Computed values

Compound	Space group	System	Theory	Remark	Result
L10 NiCu	-	-	PW91	-	mean Fermi velocity 2.792 10⁵ m/s
Ti$_{2}$TaNi$_{6}$Pt$_{3}$	Pmm2, #25	-	GGA-PBE	doubtful: it includes the strain energy of another functional's geometry	formation energy -0.48 eV/atom
Ni$_{4}$GeSi	P$\bar{6}$m2, #187	-	GGA-PBEsol	-	volume 11.0 Å³/atom
HfZrNb$_{2}$O$_{8}$	P2/m, #10	under uniaxial strain of -1.5% in the [010] direction	GGA-PBE	doubtful: the average over energy may be far from the value at the Fermi level itself, and can even change the other way	density of states within about 0.4 eV of the Fermi level 0.633 states/eV per atom
Sn3SiO8	P2	-	rigid-ion Morse (force field)	-	lowest optical phonon at the zone centre (negative if imaginary) 146.2 cm⁻¹
MgTaHg$_{6}$	P$\bar{6}$m2, #187	-	BLYP	-	density of states within about 0.2 eV of the Fermi level 0.479 states/eV per atom
Sr$_{2}$BiTaO$_{6}$	R$\bar{3}$, #148	(0001) biaxial strain, ε = +2%	optB88-vdW	-	energy relative to the unstrained cell 10.17 meV/atom; mean in-plane stress, positive in tension 5.268 GPa
NbTi$_{3}$Si$_{4}$	Pmmm, #47	(001) biaxial strain, ε = +2.4%	PET-OMat-S (machine-learned potential)	-	volume 15.4 Å³/atom
YScInN$_{3}$	P$\bar{3}$m1, #164	P$\bar{3}$m1 site ordering, fraction of unlike pairs = 33%	optB88-vdW	doubtful: it includes the strain energy of another functional's geometry	formation energy -1.34 eV/atom
HfSi$_{3}$O$_{8}$	P$\bar{4}$, #81	-	PBE0	-	theoretical band gap 7.33 eV
GeHfO$_{4}$	Cmmm, #65	-	SevenNet-l3i5 (machine-learned potential)	without LO-TO splitting	highest zone-center phonon 758 cm-1
HfZrC2	P4/mmm	on the lattice of HfTiC2	r²SCAN	-	mean distance to the nearest neighbour 2.246 Å; mean distance from the Zr site to its 6 nearest neighbours 2.251 Å